Formula & Symmetry & System & Theory & Remark & Result \\
\hline
CuGe2As3(0 1 0) surface & Cc & 5.9 Å thick film & DFT-PBEsol & doubtful & work function 4.9 eV \\
AgCu6 & R-3 & neutral Cu vacancy, 28-atom cell, Cu-rich & DFT-r2SCAN & - & formation energy 1.0 eV \\
Nb4Sn3 & I4/mmm & - & HISS & - & density of states within about 0.2 eV of the Fermi level 0.422 states/eV per atom \\
Rb2PtAs2(1 0 0) surface & Cmcm & 6.6 Å thick film & DFT-HSE06 & - & calculated smallest direct gap 1.056 eV \\